Simulation summary

ZrHf₂YN₄ [Imma]; r2SCAN; unscreened free-carrier plasma energy ħω_p: 6.31 eV; unscreened plasma energy (minimum over polarisation directions): 5.95 eV; lowest plasmon frequency: 2.85 eV; transparency window width above the plasmon energy: 0.15 eV; plasmonic figure of merit −ε′/ε″ at 633 nm: 5.8; αs (opaque sample): 18 %
InRhGd [P6̄2m]; r2SCAN; unscreened free-carrier plasma energy ħω_p: 2.69 eV; unscreened plasma energy (minimum over polarisation directions): 2.11 eV; lowest plasmon frequency: 13.59 eV; αs (opaque sample): 41 %; visible light transmission (VLT) through a 10 nm film: 26 %; energy width ΔE of the hyperbolic window: 0.00 eV
Sn₃AgPt₄Ba₂ [P4̄m2]; r2SCAN; unscreened free-carrier plasma energy ħω_p: 4.27 eV; unscreened plasma energy (minimum over polarisation directions): 3.07 eV; lowest plasmon frequency: 11.43 eV; plasmonic figure of merit −ε′/ε″ at 633 nm: 0.30; αs (opaque sample): 41 %; visible light transmission (VLT) through a 10 nm film: 37 %
BeFe₂Ti₃ [P4/mmm]; r2SCAN; unscreened free-carrier plasma energy ħω_p: 2.09 eV; lowest plasmon frequency: 16.64 eV; αs (opaque sample): 43 %; visible light transmission (VLT) through a 10 nm film: 13 %; energy width ΔE of the hyperbolic window: 0.00 eV; average interband ε₂ between 800 and 2500 nm: 29
VMnAl2 [F-43m]; r2SCAN; unscreened free-carrier plasma energy ħω_p: 2.59 eV; lowest plasmon frequency: 18.26 eV; plasmonic figure of merit −ε′/ε″ at 633 nm: 0.02; αs (opaque sample): 47 %; visible light transmission (VLT) through a 10 nm film: 27 %; average interband ε₂ between 800 and 2500 nm: 21
Ga₂Ca₄Si₅ [P2/m]; r2SCAN; unscreened free-carrier plasma energy ħω_p: 3.50 eV; unscreened plasma energy (minimum over polarisation directions): 3.26 eV; lowest plasmon frequency: 13.44 eV; αs (opaque sample): 49 %; visible light transmission (VLT) through a 10 nm film: 26 %; energy width ΔE of the hyperbolic window: 0.00 eV
MgNbZn6 [P4/mmm]; r2SCAN; unscreened free-carrier plasma energy ħω_p: 4.22 eV; unscreened plasma energy (minimum over polarisation directions): 3.84 eV; lowest plasmon frequency: 13.97 eV; plasmonic figure of merit −ε′/ε″ at 633 nm: 0.01; αs (opaque sample): 40 %; visible light transmission (VLT) through a 10 nm film: 18 %
Au₄Sr₃Si₂ [C2/m]; r2SCAN; unscreened free-carrier plasma energy ħω_p: 2.93 eV; unscreened plasma energy (minimum over polarisation directions): 1.20 eV; lowest plasmon frequency: 8.66 eV; plasmonic figure of merit −ε′/ε″ at 633 nm: 0.31; αs (opaque sample): 40 %; visible light transmission (VLT) through a 10 nm film: 37 %
Al₂Ga₂MgLa [P3̄m1]; r2SCAN; unscreened free-carrier plasma energy ħω_p: 4.72 eV; unscreened plasma energy (minimum over polarisation directions): 2.35 eV; lowest plasmon frequency: 13.33 eV; plasmonic figure of merit −ε′/ε″ at 633 nm: 0.36; αs (opaque sample): 32 %; visible light transmission (VLT) through a 10 nm film: 20 %
Zn₃MgY₂ [P3̄m1]; r2SCAN; unscreened free-carrier plasma energy ħω_p: 3.21 eV; unscreened plasma energy (minimum over polarisation directions): 3.02 eV; lowest plasmon frequency: 12.90 eV; αs (opaque sample): 41 %; visible light transmission (VLT) through a 10 nm film: 25 %; energy width ΔE of the hyperbolic window: 0.00 eV
YRhCu4 [F-43m]; r2SCAN; unscreened free-carrier plasma energy ħω_p: 3.75 eV; lowest plasmon frequency: 12.77 eV; plasmonic figure of merit −ε′/ε″ at 633 nm: 0.06; αs (opaque sample): 37 %; visible light transmission (VLT) through a 10 nm film: 21 %; average interband ε₂ between 800 and 2500 nm: 45
SnAu₂Ho₂ [P4₂/mnm]; r2SCAN; unscreened free-carrier plasma energy ħω_p: 3.34 eV; unscreened plasma energy (minimum over polarisation directions): 2.82 eV; lowest plasmon frequency: 14.09 eV; αs (opaque sample): 37 %; visible light transmission (VLT) through a 10 nm film: 20 %; energy width ΔE of the hyperbolic window: 0.00 eV
MgSc₃ [Immm]; r2SCAN; unscreened free-carrier plasma energy ħω_p: 2.56 eV; unscreened plasma energy (minimum over polarisation directions): 2.20 eV; lowest plasmon frequency: 5.96 eV; plasmonic figure of merit −ε′/ε″ at 633 nm: 0.40; αs (opaque sample): 42 %; visible light transmission (VLT) through a 10 nm film: 30 %
Zn₄Cu₈La [I4/mmm]; r2SCAN; unscreened free-carrier plasma energy ħω_p: 5.05 eV; unscreened plasma energy (minimum over polarisation directions): 4.55 eV; lowest plasmon frequency: 12.31 eV; plasmonic figure of merit −ε′/ε″ at 633 nm: 1.1; αs (opaque sample): 27 %; visible light transmission (VLT) through a 10 nm film: 32 %
Hf₂CAs [R3m]; r2SCAN; unscreened free-carrier plasma energy ħω_p: 4.11 eV; unscreened plasma energy (minimum over polarisation directions): 3.10 eV; lowest plasmon frequency: 20.15 eV; αs (opaque sample): 56 %; visible light transmission (VLT) through a 10 nm film: 32 %; energy width ΔE of the hyperbolic window: 0.47 eV
Ga₆Y₂La [P6/mmm]; r2SCAN; unscreened free-carrier plasma energy ħω_p: 4.18 eV; unscreened plasma energy (minimum over polarisation directions): 3.79 eV; lowest plasmon frequency: 13.68 eV; αs (opaque sample): 50 %; visible light transmission (VLT) through a 10 nm film: 29 %; energy width ΔE of the hyperbolic window: 0.00 eV